DFT results

| Formula | System | Method | Remark | ETS − E(separately adsorbed products) [eV] | ΔETS relative to the clean surface (gas-phase reference for both) [eV] |
|---|---|---|---|---|---|
| dissociation of adsorbed HCOOH into HCOO* and H* on Ru(0001) bearing 2.9 trimethylenemethane per nm² | 1.02 nm² cell, tmm: trimethylenemethane | RPBE//rev-vdW-DF2 | the barrier may be too high, as the path starts above the reactants' lowest state | 1.17 | 1.05 |